Ge3Si5C6 in Cm, No. 8, neutral Si-site vacancy (V_Si) (site 4 of 5), calculated in a cell of 42 atoms by PBEsol → density of states within about 0.4 eV of the Fermi level 0.096 states/eV per atom
CaB2NbO6 in R-3, neutral Ca vacancy, 40-atom cell by PBEsol → density of states within about 0.4 eV of the Fermi level 0.510 states/eV per atom
Ti2NbCo3 in Imma, No. 74, neutral Ti antisite on the Nb site (Ti_Nb), calculated in a cell of 24 atoms by HSE06 → density of states within about 0.4 eV of the Fermi level 0.408 states/eV per atom
HfTi2Al2 in P4/mbm, (100) surface, 11.1 Å film by r²SCAN → work function 3.92 eV
TaRhCuGa in F-43m, No. 216, neutral Ta antisite on the Ga site (Ta_Ga), relative to the pure elements, supercell of 32 atoms by r2SCAN+D3(BJ)-ATM → defect formation energy 2.15 eV
Ca2Ni4ZnP3 in C222, No. 21, S at the P position (S_P) (5-fold site), 1-in-9 replacement by PET-OMAD-S (machine-learned potential) → substitution energy -0.12 eV
Hf5Mn4Ga(110) surface in P4/mmm, No. 123, 8.9 Å thick film by BLYP → net moment 0.70 μB per atom
Cs2AgAs in Cmcm, No. 63, neutral Cs-site vacancy (V_Cs), calculated in a cell of 32 atoms by r²SCAN → computed widest gap near the Fermi level 1.308 eV, computed gap between filled and empty levels 0.000 eV
Ca4PtBiO in I4mm, N substituting for O, 1 in 5 by optB88-vdW → density of states within about 0.4 eV of the Fermi level 0.321 states/eV per atom
InGaTe2 in P-3m1, No. 164, 2D form, 1 layer thick by PET-OMAD-S (machine-learned potential) (remark: doubtful: it includes the strain energy of another functional's geometry) → energy of formation -0.26 eV per atom
V4NiGa in Cmmm, (010) surface, 6.2 Å film by HSE06 → work function 4.74 eV
YScInN3 in P2/m, No. 10 by TM → computed widest gap near the Fermi level 1.135 eV, computed gap between filled and empty levels 1.135 eV
chalcopyrite ZnSiAs2 in I-42d, No. 122, Mg at the Zn position (Mg_Zn), 1-in-10 replacement by HSE06 → computed widest gap near the Fermi level 1.801 eV, computed gap between filled and empty levels 1.801 eV [observed: undoped ZnSiAs2 (I-42d): band gap = 1.74 eV]
CaC2-type YC2, Si at the C position (Si_C), 1-in-16 replacement by LDA (remark: doubtful: it includes the strain energy of another functional's geometry) → substitution energy 1.35 eV
TiAg2Al(110) surface in P4/mmm, No. 123, 6.3 Å thick film by r2SCAN+rVV10 → work function 4.35 eV
Pb3GeSi14C2 in Pm, No. 6 by r²SCAN → energy of formation 0.36 eV per atom
InGaAl4Sb4As2 in Cm, No. 8 by r2SCAN+D3(BJ) (remark: doubtful: it includes the strain energy of another functional's geometry) → energy of mixing from InGaAl4Sb6 and InGaAl4As6 in the Cm structure 32.31 meV/atom
Si2OSe3 in C2/m, No. 12 by r²SCAN → mean electron mass 0.84 electron masses
TaRh4Al5 in P4/mmm, (110) surface, 6.2 Å film by optB88-vdW (remark: doubtful: it includes the strain energy of another functional's geometry) → surface energy 2.00 J/m²
AgCuAl3 in I4mm, neutral Cu-on-Ag antisite, 45-atom cell, from the pure elements by PBEsol → defect formation energy -0.06 eV
WCoGe in Pnma, No. 62 by r2SCAN+rVV10 → density of states within about 0.4 eV of the Fermi level 0.647 states/eV per atom
CaPtGe(001) surface in P2_13, No. 198, 12.9 Å thick film by PET-OMat-S (machine-learned potential) → surface energy 0.88 J/m²
Ru3Co6Cu5 in P3m1, No. 156, Ag at the Ru position (Ag_Ru) (site 2 of 3), 16.7% Ag doping by PBEsol (remark: doubtful) → density of states within about 0.4 eV of the Fermi level 0.913 states/eV per atom, spin polarisation near the Fermi level -26.78 %, largest spin moment on one atom 1.637 μB
Ag3SeF2 in Immm, neutral Se vacancy, 30-atom cell, from the pure elements by PET-MAD-S 1.6 (machine-learned potential) → defect formation energy 1.17 eV